The (010) surface plane of Co₄HfZrSi₄ (C2/m, monoclinic) (3.7 Å thick film) was studied in PET-OMat-S (machine-learned potential), where its surface energy σ equals 2.26 J/m².
A neutral Nb-on-Mo antisite defect (Nb_Mo) (site 1 of 2) in NbWMo₂S₈ (Pmm2, orthorhombic) (24-atom cell, chemical potentials of the pure elements) was studied in PET-OMAD-S (machine-learned potential) (remark: doubtful: it includes the strain energy of another functional's geometry), where its ΔEf equals -0.70 eV.